Simulation summary

When Fr2TlSbBr6 (space group Fm-3m) is calculated with r²SCAN+rVV10, the shortest Sb–Br distance is 2.78 angstrom, the shortest Tl–Br distance is 3.07 angstrom and the shortest Fr–Br distance is 4.14 angstrom.

We ran r²SCAN+U on tavorite VPO₄F and found that its shortest P–O distance is 1.52 angstrom, its shortest V–O distance is 1.84 angstrom and its shortest V–F distance is 1.94 angstrom.

When orthorhombic RuNb₄Ti₄ (space group Fmmm) is calculated with r²SCAN, the shortest Ti–Ru distance is 2.67 angstrom, the smallest niobium–niobium separation d_min is 2.73 angstrom and the shortest Ti–Nb distance is 2.78 angstrom.

When trigonal NpScHgO₆ (space group P312) is calculated with r²SCAN, the shortest Np–O distance is 2.01 angstrom, the shortest Sc–O distance is 2.10 angstrom and the shortest Hg–O distance is 2.39 angstrom.

When triclinic C₁₅H₁₅F₃N₂O₂S (space group P1̄) is calculated with r²SCAN+rVV10, the shortest C–S distance is 1.69 angstrom.

When SrAl2Sn2 (space group P-3m1) is calculated with r²SCAN, the shortest Al–Sn distance is 2.75 angstrom and the shortest Sr–Sn distance is 3.36 angstrom.

We ran r²SCAN+U on orthorhombic FeBi₂F₁₁ (space group Ibam) and found that its shortest Fe–F distance is 1.88 angstrom and its shortest Bi–F distance is 2.07 angstrom.

When triclinic C₁₁H₁₅ClN₄O₂ (space group P1̄) is calculated with r²SCAN+rVV10, the shortest C–H distance is 1.09 angstrom, the shortest O–N distance is 1.23 angstrom, the shortest C–N distance is 1.30 angstrom, the smallest carbon–carbon separation d_min is 1.41 angstrom and the shortest C–Cl distance is 1.73 angstrom.